First-principles data

Within r2SCAN on HSE06 geometries, Si(Hf)–Nb(Hf) in monoclinic HfO2 (charge -2, spin 1/2, about C1 symmetry, nucleus: O with 3 Hf at 2.07 to 2.15 Å, 6.22 Å from the atom with the most spin) (remark: may be spin-contaminated; in a test radical the isotropic part was over 25% off the all-electron value) is found to have an isotropic ¹⁷O hyperfine constant A_iso of 29.7 MHz and a uniaxial hyperfine constant b of the oxygen-17 nucleus (A∥ = a + 2b) of 3.82 MHz.
Se on O's site in monoclinic ZrO2 (space group P21/c) (charge +1, spin 1/2, on the O site with 3 Zr at a mean 2.09 Å, about C1 symmetry, nucleus: O with 3 Zr at 2.06 to 2.27 Å, 2.42 Å from the atom with the most spin) was studied in PBEsol on HSE06 geometries (remark: this charge is never the stable one), where its isotropic ¹⁷O hyperfine constant A_iso equals -32.1 MHz, its uniaxial hyperfine constant b of the oxygen-17 nucleus (A∥ = a + 2b) equals -32.8 MHz, its eQV_zz/h at the ¹⁷O nucleus equals -2.11 MHz and its N↑ − N↓ in the atom's Voronoi cell equals 0.210 electrons.